Simulation summary

hafnium oxide (space group Pbcn), spin-restricted | DFT-r2SCAN | ΔHf: -3.8 eV per atom [observed: HfO2 (phase not stated): formation enthalpy -1136 kJ/mol, or -3.925 eV/atom]
SrIrO4 (space group P21/c) | DFT-r2SCAN | ΔHf: -1.6 eV per atom